Computed values

When the recoil ejection of SiI from the surface of I-modified H-Si(111) (originally one H on each top Si, 0.9 I/nm² in place of H) (30.81 eV center-of-mass recoil of SiI along the outward normal, with its Si atom 2.49 Å below the highest atom and 3 Si-Si bonds to the substrate, cell area 1.15 nm², T = 0 K, one trajectory) is calculated with r2SCAN molecular dynamics, the kinetic energy of SiI along the surface normal at t = 8.57 fs is 29.92 eV, the kinetic energy of SiI along the surface normal at t = 17.36 fs is 27.71 eV, the kinetic energy of SiI along the surface normal at t = 26.26 fs is 25.43 eV, the kinetic energy of SiI along the surface normal at t = 35.29 fs is 23.97 eV, the kinetic energy of SiI along the surface normal at t = 44.46 fs is 22.96 eV and the kinetic energy of SiI along the surface normal at t = 53.79 fs is 21.99 eV.